compound & symmetry & system & theory & remark & result & measured \\
\hline
CSi₃ & P3m1, trigonal & - & GFN1-xTB (tight binding) & - & volume 16.3 Å³/atom & - \\
scheelite-type lead tungsten oxide & - & - & GGA-PBEsol & - & static dielectric constant 21.9 & static permittivity = 21.4 (ceramic, microwave frequency) \\
Al₂In₂PAs₃ & Pm, monoclinic & - & RPBE & - & volume 26.2 Å³/atom & - \\
W3S5Te & Cm & sheet, 1 layer & PBE+D3(BJ) & doubtful & electron affinity 3.27 eV & - \\
PbCdTe2 & Pmn21 & (100) surface, 6.8 Å film & GGA-PBE & - & mean distance to the nearest neighbour 2.965 Å; distance between the film's outermost nuclei 4.476 Å; shortest distance between two atoms 2.880 Å & - \\
BeCdSn2P4 & I-4 & - & PET-MAD-S 1.6 (machine-learned potential) & - & formation energy -0.22 eV/atom & - \\
lanthanum orthotantalate (010) & C2/c, monoclinic & 17.1 Å film & LDA & - & ionization potential 7.19 eV & - \\
Sc-Au compound ScAu₃ & P6₃/mmc, hexagonal & neutral gold-on-scandium antisite defect, 24-atom cell, Au-rich & AM05 & doubtful: it includes the strain energy of another functional's geometry & formation energy 0.16 eV & - \\
magnesium monoxide (110) & F4̄3m, cubic & 8.0 Å film & rigid-ion Morse (force field) & - & surface energy 1.28 J/m2 & MgO (Fm-3m): mean surface energy = 1.15 J/m² (surface enthalpy, heat of solution) \\
wurtzite lithium chloride (101̄0) & - & 3.4 Å film & LDA & doubtful: it includes the strain energy of another functional's geometry & surface energy 0.23 J/m2 & - \\
indium aluminum arsenide In₂AlAs₃ & Cm, monoclinic & neutral indium-site vacancy, 30-atom cell & HSE & doubtful: the k-mesh, or the interpolation on it, may be too coarse & calculated widest gap near the Fermi level 0.278 eV; calculated gap between filled and empty levels 0.113 eV; net spin moment of the cell 3 μB; largest spin moment on one atom 0.317 μB & - \\
Sc2AlN3 & C2/c & - & vdW-DF-cx & - & calculated band gap 0.48 eV & - \\